Calculated properties

According to PET-OMAD-S+D3(BJ) (machine-learned potential), a 2D sheet of SnZrSe4 [P21/m, no. 11] (1-layer) has a formation energy of -0.65 eV per atom.

According to HSE06+D3, a 2D sheet of Sn3TiS7Se [Pm, no. 6] (1-layer) has an ionisation energy of 6.66 eV.